At the HSE06 on r2SCAN geometries level, an O atom (bonded to 2 In and 1 Ga; 3.70 Å from the defect) at interstitial H (charge -1; as a hydroxyl; nearest metals Zn at 2.3 Å, Zn at 2.6 Å, In at 2.9 Å, In at 3.0 Å and In at 3.3 Å) in low-density non-crystalline InGaZnO4 (mass density 5.24 g/cm³) (remark: such values missed their lab check; a learned potential made the glass; metals trap two of the electrons, and in HSE06 such forms are almost never as stable as charge +1) shows a ¹⁷O quadrupolar coupling constant C_Q of 4.89 MHz.